{"formula": "wurtzite AlN", "sg": "P63mc", "case": "Ge on N's site, net spin 3 μB at charge +2 and 2 μB at charge +1", "xc": "HSE", "(2+/+) level relative to the valence band maximum [eV]": 1.78, "(2+/+) level's depth below the conduction band minimum [eV]": 3.82}